Calculated properties

SiMe3(NEt2) adsorbed on amorphous SiO2 with 4.1 F per nm², molecular adsorption, coverage 0.69 nm⁻²; rev-vdW-DF2//r2SCAN+rVV10 (remark: not checked against measurements; one small patch, and a learned potential made the glass; the surface is metastable, as it has a lower form); adsorption energy, negative when adsorption is favourable -0.57 eV